Calculated properties

Task: estimate the AM05 result for rock-salt AgF (Fm-3m, No. 225) (+0.5% equibiaxial strain in (110)) (remark: doubtful).
Answer: density of states within about 0.2 eV of the Fermi energy 0.192 states/eV per atom

Task: estimate the PBEsol result for trigonal RhCo2 (P-3m1, No. 164).
Answer: density of states within about 0.2 eV of the Fermi energy 1.289 states/eV per atom, mean Fermi velocity ⟨vF⟩ 3.120 10⁵ m/s, spin polarization P close to the Fermi level -27.38 %, largest single-site spin moment (m_max) 1.745 μB, direction-averaged Drude plasma frequency 6.735 eV and free-carrier plasma energy in the ab plane 7.097 eV

Q: What does r²SCAN give for tetragonal MoW2N3 (I4/mmm, No. 139) (pressure: 2 GPa)?
A: The density of states within about 0.2 eV of the Fermi energy is 0.290 states/eV per atom.

Q: What does r²SCAN give for C15 MgCu2 (pressure: 20 GPa)?
A: The density of states within about 0.2 eV of the Fermi energy is 0.391 states/eV per atom.

Q: What does PBE+D3(BJ) give for hexagonal SbVSe4 (P-6m2, No. 187)?
A: The density of states within about 0.2 eV of the Fermi energy is 0.413 states/eV per atom, the spin polarization P close to the Fermi level is -21.18 % and the largest single-site spin moment (m_max) is 0.943 μB.

Task: estimate the LDA result for Ni (initial structure: Fmmm).
Answer: density of states within about 0.2 eV of the Fermi energy 1.585 states/eV per atom, mean Fermi velocity ⟨vF⟩ 3.007 10⁵ m/s, spin polarization P close to the Fermi level -79.73 %, Hill shear modulus 113.9 GPa, E_VRH 298.0 GPa and C11 353.4 GPa
In the lab, it shows a shear modulus of 76 GPa (fcc), a Young's modulus of 210 GPa (298 K) and a C11 of 245 GPa (single crystal, 300 K).

Task: estimate the SCAN result for hexagonal HfWN2 (P-6m2, No. 187).
Answer: density of states within about 0.2 eV of the Fermi energy 0.132 states/eV per atom

Q: What does PBEsol give for tetragonal ordered Sr0.5Ca0.5MnBi2 (P4mm, No. 99) (-2.4% [100] uniaxial strain) (remark: not the ground state; doubtful)?
A: The density of states within about 0.2 eV of the Fermi energy is 0.644 states/eV per atom.

Q: What does LDA give for L12 TiPt3 (-1.2% equibiaxial strain in (001))?
A: The density of states within about 0.2 eV of the Fermi energy is 0.407 states/eV per atom and the mean Fermi velocity ⟨vF⟩ is 2.649 10⁵ m/s.

Q: What does PBE+D3(BJ) give for rhombohedral Pt2Te3 (R-3m, No. 166) (+1.2% [0001] uniaxial strain)?
A: The density of states within about 0.2 eV of the Fermi energy is 0.283 states/eV per atom, the strain energy Es is 0.707 meV/atom and the σ_uniaxial (tensile > 0) is 0.746 GPa.

Task: estimate the PBEsol result for tetragonal Sr2RuSnO6 (I4/m, No. 87) (+1.6% [001] uniaxial strain).
Answer: density of states within about 0.2 eV of the Fermi energy 0.483 states/eV per atom, spin polarization P close to the Fermi level -98.91 % and largest single-site spin moment (m_max) 1.361 μB

Q: What does PBEsol give for monoclinic Hf2TiCrN4 (P2/m, No. 10)?
A: The density of states within about 0.2 eV of the Fermi energy is 0.418 states/eV per atom, the spin polarization P close to the Fermi level is -12.52 % and the largest single-site spin moment (m_max) is 1.506 μB.

Q: What does r²SCAN give for orthorhombic PtNi5Si3 (Amm2, No. 38) (+2.4% equibiaxial strain in (001)) (remark: doubtful: it relaxed to a cell whose proportions differ from the given one's by over 8%)?
A: The density of states within about 0.2 eV of the Fermi energy is 0.233 states/eV per atom, the strain energy Es is 9.477 meV/atom and the average in-plane stress (σxx + σyy)/2 (tensile > 0) is 5.358 GPa.

Q: What does PBEsol give for hexagonal ordered Pd2Si0.5Ge0.5 (P-6m2, No. 187)?
A: The density of states within about 0.2 eV of the Fermi energy is 0.482 states/eV per atom.

Q: What does PBE give for cubic AlAs (Fm-3m, No. 225) (cell parameters taken from SnAs)?
A: The density of states within about 0.2 eV of the Fermi energy is 0.662 states/eV per atom and the mean Fermi velocity ⟨vF⟩ is 6.513 10⁵ m/s.

Task: estimate the LDA result for rhombohedral TiWN2 (R-3m, No. 166) (cell parameters taken from TiNbN2).
Answer: density of states within about 0.2 eV of the Fermi energy 0.568 states/eV per atom and mean Fermi velocity ⟨vF⟩ 5.810 10⁵ m/s